Simulation summary

With rVV10, we obtain for Sr2BiTaO6 (space group Pmm2) an enthalpy of formation of -2.61 eV atom⁻¹.